At the GGA-PBEsol level, the neutral Cd vacancy (site 2 of 2) in Cd₂HgZn₃Te₆ (P3m1, trigonal) (36-atom cell) (remark: doubtful) shows a total spin moment per cell of 0.473 μ_B and a maximum site-projected spin moment of 0.066 μ_B.

At the GGA-PBEsol level, Ni substituting for Al (site 1 of 2) in GaAlP2 (Cm) (12.5% Ni) (remark: doubtful: the moment doesn't fit the electron count, so bands are partly filled on this k-mesh) shows a total spin moment per cell of 1.999 μ_B and a maximum site-projected spin moment of 0.782 μ_B.